## gaseous CH2I2, name: diiodomethane
ωB97M-V//ωB97X-D3(BJ) results
change in the cation's energy on relaxing from the neutral's geometry (the cation is rearranged): -0.33 eV
change in the anion's energy on relaxing from the neutral's geometry (the anion is in loosely held pieces): -0.92 eV

## initially bare β-Si3N4(10-10), after adsorbing 6.8 HF per nm², removal of one surface atom as NH3(g), 1.32 nm² cell
RPBE//r2SCAN+rVV10 results
remark: not checked against measurements; a rebuilt layer, which a real surface needn't reach; an upper bound
removal energy (at the easiest site found, with any ligands taken from the surface): 0.23 eV

## reaction Al(C2H5)3Cl* + TiCpCl2* → Ti(C2H5)CpCl2* + Al(C2H5)2Cl* on Al-terminated γ-TiAl(110)
rev-vdW-DF2 results
remark: this method puts whole depositions too far uphill
reaction energy (each species adsorbed separately): 0.14 eV

## gas-phase dissociative electron attachment e⁻ + Sn(CH2Ph)Cl3 → Sn(CH2Ph)Cl2⁻ + Cl
B2GP-PLYP-D3(BJ)//ωB97X-D3(BJ) results
remark: not checked against measurements
thermochemical threshold energy at 0 K: 0.31 eV

## rutile SnO2 [P42/mnm], Sr on Sn's site
HSE results
distance from the Sr atom to its nearest neighbour, O (charge +2): 2.22 Å
displacement of the Sr atom from the lattice site (charge +2): 0.63 Å
distance from the Sr atom to its nearest neighbour, O (charge +1): 2.20 Å
displacement of the Sr atom from the lattice site (charge +1): 0.47 Å
distance from the Sr atom to its nearest neighbour, O (charge -1): 2.27 Å
displacement of the Sr atom from the lattice site (charge -1): 0.11 Å

## 4H-SiC [P63mc], C on Si's site next to a vacancy of Si, 4H polytype, charge -1, spin 3/2, on the hexagonal site of Si and the quasi-cubic site of Si, about Cs symmetry, nucleus: C with 1 C at 1.69 Å and 3 Si at 1.93 to 1.94 Å, 2.73 Å from the atom with the most spin
DD-PBE0 on HSE06 geometries results
isotropic ¹³C hyperfine coupling a: 12.4 MHz
axial ¹³C hyperfine coupling b (A∥ = a + 2b): -0.83 MHz
net spin on the atom (in its Voronoi cell): 0.068 electrons

## isolated H⁰–Sn⁰ atom pair, lowest electronic state found, relative to the separate atoms
scalar-relativistic MP2 results
remark: not checked against measurements
interaction energy (0.05 Å apart): 9349.9 eV
interaction energy (0.07 Å apart): 5837.3 eV
interaction energy (0.1 Å apart): 3391.0 eV
interaction energy (0.125 Å apart): 2343.1 eV
interaction energy (0.15 Å apart): 1706.3 eV
interaction energy (0.2 Å apart): 1014.7 eV

## bare W(110) slab, TaCl5 adsorbed on a full inhibitor layer of aniline (bound by aniline → C6H6N* + ½ H2; 2.0 per nm²), 1.48 nm² cell
transition-state theory on rev-vdW-DF2//r2SCAN+rVV10 results
remark: not checked against measurements; the inhibitors move aside, over an unknown barrier; with estimated vibrations
Arrhenius activation energy of molecular desorption (400 °C): 2.23 eV
log10 of the rate constant of molecular desorption in s⁻¹ (250 °C): -3.7
log10 of the rate constant of molecular desorption in s⁻¹ (400 °C): 1.1
log10 of the rate constant of molecular desorption in s⁻¹ (550 °C): 4.2

## amorphous oxide of In and Ga in the atomic ratio 3:1, O atom (bonded to 3 In and 1 Ga; 2.77 Å from the defect) at interstitial H (charge -1; as H on metal; nearest metals Ga at 1.5 Å, Ga at 3.0 Å, In at 3.0 Å, Ga at 3.1 Å and Ga at 3.2 Å)
r²SCAN results
remark: not checked against measurements; a learned potential made the glass; usually not the lowest form at this charge; without the cell's charged background, about 0.2 eV higher per unit of positive charge; with the core hole its sign may differ
initial-state O 1s binding-energy shift (relative to its element's mean in the defect-free film): 0.16 eV
initial-state O 1s binding-energy shift (relative to the same atom without the defect): -0.24 eV

## a-InGaZnO (In:Ga:Zn = 1:1:2), O atom (bonded to 1 In, 1 Ga and 2 Zn at 1.94 to 2.18 Å), defect-free, quenched sample 3
HSE06 on r2SCAN geometries results
remark: such values missed their lab check; a learned potential made the glass
quadrupole coupling C_Q of ¹⁷O: 0.92 MHz

## gas-phase ligand exchange Ru(C2H5)Cp(CO)2 + AlCl3 → RuCpCl(CO)2 + Al(C2H5)Cl2
PW6B95-D3(BJ)//ωB97X-D3(BJ) results
remark: not checked against measurements; the saddle lies below the separated products
activation enthalpy at 298 K (from separated reactants, singlet path): 24.5 kJ/mol

## the product complex of the gas-phase ligand exchange Rh(CH2CHCH2)3 + Si2H6 → RhH(CH2CHCH2)2 + CH2CHCH2SiH2SiH3, singlet
ωB97M-V//ωB97X-D3(BJ) results
remark: not checked against measurements
enthalpy at 298 K relative to the separated reactants: -26.2 kJ/mol

## Ca3Pb [Pm-3m], r2SCAN structure
LAK results
remark: its Fermi surface is small, so slight doping could change this greatly; it has a gap, or nearly one, in some functional, so may be no metal; the lattice has imaginary phonons at 295 K in one or more functionals
ballistic conductance per area (across the (001) plane): 0.0164 ×10¹⁵ S/m²
ballistic conductance per area (across the (110) plane): 0.0172 ×10¹⁵ S/m²
ballistic conductance per area (across the (111) plane): 0.0174 ×10¹⁵ S/m²

## reaction cyclo[CH2CH2CH2CHCHCH]* → chd* + H* on Si-terminated Mo3Si(110), chd: 1,3-cyclohexadiene
optB88-vdW//rev-vdW-DF2 results
remark: not checked against measurements
reaction energy (each species adsorbed separately): 0.52 eV

## gas-phase ion-pair formation e⁻ + Co(MeCp) → Co⁺ + MeCp⁻ + e⁻
PBE0-D3(BJ)//ωB97X-D3(BJ) results
remark: not checked against measurements
thermochemical threshold energy at 0 K: 8.74 eV

## interstitial Ru in amorphous TiO2, charge 0, mean over cells
r²SCAN results
remark: not checked against measurements; a learned potential made the glass; a saddle is unconfirmed
barrier to migrate 10 Å from its lowest site: 2.13 eV

## rhombohedral (R3m) InGaZnO4 in which 4% of the Ga is replaced by Ti ([Ti] = 4.9×10²⁰ cm⁻³), crystal with Ga and Zn in separate layers, periodic array of neutral dopants, at the undoped r2SCAN lattice, no spin-orbit coupling
TASK on r2SCAN geometries results
remark: not checked against measurements
Fermi level above the conduction band edge (undoped host with as many electrons in jellium): 0.718 eV

## ZnInGaO4 (indium gallium zinc oxide) [R3m], vanadium atom occupying a gallium lattice site, ordered model, charge +2, no free-carrier scattering, 1e20 defects/cm³
PBEsol (partly with r2SCAN force constants) + T-matrix and Boltzmann transport results
remark: the same calculation in r2SCAN missed its lab check on dopants that give free carriers; the defect's scattering is probably a little low; the real, disordered material conducts heat much less well
mean phonon-defect scattering rate (0.5 THz): 0.013 ns⁻¹
mean phonon-defect scattering rate (1 THz): 0.17 ns⁻¹
mean phonon-defect scattering rate (1.5 THz): 0.75 ns⁻¹
mean phonon-defect scattering rate (2 THz): 2.7 ns⁻¹
mean phonon-defect scattering rate (3 THz): 26 ns⁻¹
mean phonon-defect scattering rate (4 THz): 47 ns⁻¹

## single V atom on freestanding pristine monolayer InSe
HSE06+rVV10 on r2SCAN+rVV10 geometries results
remark: not checked against measurements; the highest hop lies on one face, not in the crossing
barrier to pass through the sheet from its deepest site: 1.36 eV

## YNiIn2 [Cmcm], r2SCAN structure, axes a < c < b
LAK results
ballistic conductance per area (across the (111) plane): 0.431 ×10¹⁵ S/m²

## SiH3SiHSiH3(ads) → SiH3SiH(ads) + SiH3(ads) on Si-terminated t-WSi2(112)
optB88-vdW//rev-vdW-DF2 results
remark: the same calculation in rev-vdW-DF2 missed its lab check; no saddle, as the path falls straight to the products
energy of the proposed path's top above the adsorbed reactant: 0.53 eV

## Lu2Cu2In [P4/mbm], r2SCAN structure
PBEsol + Boltzmann transport with a constant mean free path results
remark: not checked against measurements
transverse orbital magnetoresistance Δρ/ρ (averaged over three axes, with field times mean free path at 100 T nm): 3.4 %
transverse orbital magnetoresistance Δρ/ρ (averaged over three axes, with field times mean free path at 1000 T nm): 50 %
longitudinal orbital magnetoresistance Δρ/ρ (averaged over three axes, with field times mean free path at 100 T nm): 1.3 %
longitudinal orbital magnetoresistance Δρ/ρ (averaged over three axes, with field times mean free path at 1000 T nm): 18 %

## Ga-doped tetragonal (P42/nmc) ZrO2 with Ga on 6.25% of cation sites and compensating vacancies on 1.56% of O sites, clamped to the polar phase's (111) plane at +1% biaxial strain, in its own lowest orientation, one quasi-random Zr30Ga2O63 cell
r2SCAN+rVV10 results
remark: not checked against measurements
shortest edge of the pseudocubic cell: 5.085 Å
middle edge of the pseudocubic cell: 5.090 Å
longest edge of the pseudocubic cell: 5.222 Å

## Si adatom on the Ru/Si-terminated (211) surface of CsCl-type RuSi, ideal cut
RPBE results
remark: the same calculation in r2SCAN missed its lab check on pure metals' adatoms; this ideal face wouldn't be stable in equilibrium
migration barrier (along [01-1]): 1.25 eV
migration barrier (across [01-1]): 1.02 eV

## AlN(0001) slab with three F adatoms per four first-layer Al atoms
HSE06 ΔSCF on r2SCAN+rVV10 geometries results
remark: its lab check passed, but had no case like this; the slab has an unscreened polarization field; its calibration, in a metal, may not carry over
core-level Al 2p3/2 binding energy (interior line, about 5 Å deep, from the vacuum level, calibrated to one measured line): 80.06 eV

## amorphous HfO2 with 6.7 OH per nm², C atom (in C5HF6O2; bonded to O and 2 C; one of 2 alike) of reacted hexafluoroacetylacetone (enol) (split into C5HF6O2 (on Hf) and H (on O)), coverage 0.84 per nm²
r2SCAN on r2SCAN+rVV10 geometries results
remark: one small patch, and a learned potential made the glass; other products may be lower; less sure, as electrons probably drifted into a level that the hole pulls down
Bader charge of C (with the core hole, counting its charge): -0.28 e
adsorbate's gain of Bader electrons with the core hole (which overstates the charge transfer): 0.17

## alpha-cristobalite SiO2 (101) surface carrying 4.9 × 10¹⁴ single silanols/cm², band of the bend of OH bonded to Si (2 modes per cell) at the reacting site after the step O-H* + Si(nPr)Cl3 → O-SiCl3* + C3H8, 1.6 nm² cell
r2SCAN+rVV10 results
remark: not checked against measurements; the product may have lower forms; less sure, as it couples to atoms that were held
infrared intensity (per cell, field normal to the surface): 88 km/mol

## gas-phase dissociative electron attachment e⁻ + MoCl3(PMe3) → MoCl2(PMe3)⁻ + Cl
r2SCAN-D4//ωB97X-D3(BJ) results
remark: not checked against measurements; a ground state's spin is unsure
thermochemical threshold energy at 0 K: 2.86 eV

## BaAu2In2 [Pnma], r2SCAN structure, axes b < a < c
HSE results
ballistic conductance per area (across the (111) plane): 0.447 ×10¹⁵ S/m²

## gaseous SnMe2Br, name: bromodimethyltin
ωB97M-V//ωB97X-D3(BJ) results
Sn 5p share of the extra electron's orbital in the relaxed anion: 44 %
Sn 5s share of the extra electron's orbital in the relaxed anion: 23 %
C 2p share of the extra electron's orbital in the relaxed anion: 16 %
Br 4p share of the extra electron's orbital in the relaxed anion: 8 %
H 1s share of the extra electron's orbital in the relaxed anion: 4 %
root-mean-square radius of the extra electron's orbital in the relaxed anion: 2.1 Å

## aqueous-phase deprotonation step [AsCl(OH)2] → [AsOCl(OH)]⁻ + H⁺
LC-ωPBE-D3(BJ)/SMD//B3LYP-D4 with no outer waters and a literature proton hydration energy results
remark: the same calculation in ωB97M-V/SMD missed its lab check; the method's mean absolute error on like measurements is 4.1 log units
pKa at 25 °C: 10.6

## aqueous cleavage of the Si-O bond of Si-OH at a corner of the cage Si4O6, whose other corners bear H (a cluster model of SiO2) by H3PO4, 3 further explicit waters, etchant at 1 mol/L, associative path
LC-ωPBE-D3(BJ)/SMD//B3LYP-D4 results
remark: this method missed its lab check
Gibbs energy of the reactant complex relative to the separated reactants (25 °C): 15.2 kJ/mol
Gibbs energy of the first intermediate relative to the separated reactants (adduct, 25 °C): 31.0 kJ/mol
Gibbs energy of the second transition state relative to the separated reactants (H transfer, 25 °C): 39.7 kJ/mol
Gibbs energy of the second intermediate relative to the separated reactants (adduct, 25 °C): 39.7 kJ/mol
Gibbs energy of the third transition state relative to the separated reactants (Si-O breaks, 25 °C): 53.5 kJ/mol
Gibbs energy of the product complex relative to the separated reactants (25 °C): 36.0 kJ/mol